Calculated properties

rhombohedral Mo3CP2 in R32, no. 155; r2SCAN; density 7.637 g/cm³; mean distance to the nearest neighbour 2.350 Å; lattice constant a 5.449 Å; lattice constant c 9.177 Å; mean distance from P to its 6 nearest neighbours 2.402 Å; mean distance from C to its 6 nearest neighbours 2.332 Å
orthorhombic Hf2ZrTiSi2 in Fmm2, no. 42; r2SCAN; density 8.470 g/cm³; mean distance to the nearest neighbour 2.696 Å; lattice constant a 5.143 Å; lattice constant b 9.147 Å; lattice constant c 9.207 Å; mean distance from the Ti site to its 15 nearest neighbours 3.137 Å
orthorhombic MnS (manganese monosulfide) in Cmc2_1, no. 36; PBEsol; density 3.741 g/cm³; mean distance to the nearest neighbour 2.314 Å; lattice constant a 3.813 Å; lattice constant b 6.411 Å; lattice constant c 6.319 Å; mean distance from the S site to its 4 nearest neighbours 2.325 Å [experimental value: MnS (Fm-3m): density = 4 g/cm³]
trigonal HgMg2S2Te in P3m1, no. 156; r2SCAN; density 4.535 g/cm³; mean distance to the nearest neighbour 2.531 Å; lattice constant a 4.238 Å; lattice constant c 20.76 Å; mean distance from the Mg site to its 4 nearest neighbours 2.566 Å
Zn7P in Fm-3m; r2SCAN; density 6.976 g/cm³; mean distance to the nearest neighbour 2.740 Å; lattice constant a 7.749 Å; mean distance from the Zn site to its 12 nearest neighbours 2.740 Å
orthorhombic Fe4BiAs in Imma, no. 74; r2SCAN; density 8.725 g/cm³; mean distance to the nearest neighbour 2.517 Å; lattice constant a 5.608 Å; lattice constant b 5.617 Å; lattice constant c 12.26 Å; mean distance from the Bi site to its 9 nearest neighbours 2.817 Å
tetragonal ScAgGa2 in P4/mmm, no. 123; r2SCAN; density 6.934 g/cm³; mean distance to the nearest neighbour 2.904 Å; lattice constant a 4.152 Å; lattice constant c 4.059 Å; mean distance from the Sc site to its 12 nearest neighbours 2.914 Å
Zr3TiV4Ge4 in I4mm; r2SCAN; density 6.876 g/cm³; mean distance to the nearest neighbour 2.628 Å; lattice constant a 5.207 Å; lattice constant c 14.53 Å; mean distance from the Ti site to its 5 nearest neighbours 2.741 Å
Ta4Nb4NiPd3 in I4mm; PBEsol; density 12.56 g/cm³; mean distance to the nearest neighbour 2.706 Å; lattice constant a 4.607 Å; lattice constant c 18.36 Å; mean distance from Pd to its 14 nearest neighbours 2.907 Å; mean distance from Ni to its 14 nearest neighbours 2.895 Å
monoclinic Cs2RbGaF6 in C2/m, no. 12; PBEsol; density 4.675 g/cm³; mean distance to the nearest neighbour 2.243 Å; lattice constant a 11.18 Å; lattice constant b 6.451 Å; lattice constant c 6.456 Å; β of the conventional cell 125.3 °
MgCu2SnTe4 in I-42m; PBEsol; density 5.518 g/cm³; mean distance to the nearest neighbour 2.617 Å; lattice constant a 6.189 Å; lattice constant c 12.27 Å; mean distance from the Sn site to its 4 nearest neighbours 2.800 Å
orthorhombic Ga2S3 (gallium sesquisulfide) in Fddd, no. 70; r2SCAN; density 4.088 g/cm³; mean distance to the nearest neighbour 2.372 Å; lattice constant a 7.057 Å; lattice constant b 10.08 Å; lattice constant c 21.53 Å; mean distance from the Ga site to its 6 nearest neighbours 2.486 Å [experimental value: Ga2S3 (monoclinic, wurtzite superstructure, Cc): density = 3.77 g/cm³]